We ran HSE06@PBE on tetragonal ordered Cd0.5Zn0.5S (space group No. 115) (under biaxial strain of +0.8% in the (110) plane) and found that its calculated Eg (direct) is 2.434 eV.